Simulation summary

SnAu<sub>5</sub>La<sub>6</sub> (Cmmm) by r2SCAN meta-GGA -> states at the Fermi level 0.69 per eV per atom